First-principles data

- a free-standing (011) film of 12 cation layers cut from polar orthorhombic (Pca21) HfO2, polar axis c, with 1 × (F⁻ added on the positive face and O replaced by F on the negative face) per 37 Å² cell: one-shot HSE06 on r²SCAN+rVV10 orbitals and geometries (remark: not checked against measurements; the k-mesh can miss a band edge) Eea relative to the bulk conduction-band edge (positively polarised face) 3.30 eV, electron affinity from the bulk CBM at the negative polar surface 1.04 eV
- amorphous InGaZnO4 of low density (5.53 g/cm³), Ga atom (bonded to 4 O; 3.91 Å from the defect) at an O vacancy (charge +2; the missing O was bonded to 2 In and 1 Ga; nearest metals In at 2.1 Å, In at 2.5 Å, Ga at 2.6 Å, Ga at 3.2 Å and Zn at 3.6 Å): HSE06 on r²SCAN geometries (remark: such values missed their lab check; a learned potential made the glass; includes a lasting rearrangement of the glass) ⁷¹Ga C_Q -25.3 MHz